| Formula | Space group | Case | Functional | Remark | Result |
|---|---|---|---|---|---|
| ordered Ga0.125Al0.875N | Cm, #8 | iridium incorporated on the aluminum sublattice, ordered compound, not a random alloy, Wyckoff site 4b, 4 × N at d_avg = 1.89 Å | DD-RSH-CAM | - | emission width at 300 K (electron capture at charge +1) 0.63 eV |
| P63mc phase of GaN incorporating 1.2×10²¹ Sc atoms per cm³ in place of 2.78% of its Ga atoms | - | neutral dopants in a periodic supercell, undoped r2SCAN lattice parameters, without SOC | LAK on r²SCAN geometries | not checked against measurements | dopant scattering potential for electrons (rms matrix element times cell volume, between states 0.61 Å⁻¹ apart and 1.21 eV from the band edge) 22 eV Å³ |
| freestanding (001)-oriented monoclinic Hf0.5Zr0.5O2 (P21/c) thin film with a thickness of 6 cation layers | - | Hf/Zr planar ordering, 2×1 surface supercell, bare, 1 Sr_Hf and 1 V_O per 53 Å² cell, dopants in the outermost cation layer at the face that was at the lower vacuum level before doping | PBEsol on r²SCAN+rVV10 geometries | the same calculation in r2SCAN+rVV10 missed its lab check; includes a lasting rearrangement of the host | segregation energy from the film's middle (negative if favorable) -2.406 eV per Sr |
| 2H-AlN | - | calcium–hydrogen complex (Ca_Al–H_i), total magnetic moment 1 μB for q = +1 and 0 μB for q = 0 | r2SCAN meta-GGA | from an extrapolated curve; such values missed their lab check | relaxation energy (charge +1, from the geometry of charge 0) 0.42 eV; Huang Rhys factor (charge +1, from the geometry of charge 0) 7.3 |
| Nb-Al compound NbAl3 | I4/mmm, #139 | D022 structure, uniaxial tension along [100] at a constant hydrostatic pressure of 8 GPa, all other stress components relaxed, stress and strain measured from the hydrostatic state | RPBE | - | true tensile stress (at 1% tensile strain) 2.28 GPa; true tensile stress (at 2.5% tensile strain) 5.63 GPa; true tensile stress (at 5% tensile strain) 11.0 GPa; true tensile stress (at 7.5% tensile strain) 15.9 GPa; true tensile stress (at 10% tensile strain) 20.1 GPa; true tensile stress (at 12.5% tensile strain) 23.2 GPa |
| niobium nitride NbN | P-6m2, #187 | fluorine in an interstitial position, energetically preferred site, F with 3 Nb and 6 N neighbors, HF as the F source, H2 released | RPBE on rescaled r²SCAN geometries | not checked against measurements | solution energy (without zero-point energy) 3.84 eV; solution energy (with zero-point energy from r2SCAN) 3.84 eV |
| 4.4 O per nm² adsorbed on fully H-capped Ge(110) (one H on every topmost Ge) | - | reaction O(g) → O(surface), 1.36 nm² surface cell | rev-vdW-DF2//r²SCAN+rVV10 | r2SCAN+rVV10 missed its lab check on metals | mean reaction energy (from zero up to this coverage) -5.82 eV |
| alpha-quartz GeO2 | - | hafnium–silicon complex (Hf_Ge–Si_Ge), charge +1, spin 1/2, about C1 symmetry, nucleus: O with 1 Ge at 1.74 Å and 1 Hf at 1.91 Å, 3.1 Å from the atom with the most spin | HSE06 hybrid DFT | HSE06, which gave the structure, may spread the hole too far | principal ¹⁷O hyperfine value (smallest in size) 2.93 MHz; principal ¹⁷O hyperfine value (middle in size) 3.39 MHz; principal ¹⁷O hyperfine value (largest in size) -22.8 MHz; core-polarization part of the isotropic ¹⁷O hyperfine coupling 7.53 MHz |